First-principles data

silver bismuth fluoride AgBiF4 (P4/mmm, no. 123), O-for-F substitution (O_{F}) / r2SCAN with HSE06 band edges (remark: further charges may be stable) / luminescence band width at 300 K for capture of an electron by the defect with charge 0: 0.67 eV
SrSbS2F (P-1, no. 2), Tb-for-Sr substitution (Tb_{Sr}), 2i site at (0.23, 0.48, 0.11), under the growth conditions most favorable for the defect / r2SCAN+rVV10 with HSE06 band edges (remark: further charges may be stable) / E_f(q = +1, E_F = E_VBM): -1.64 eV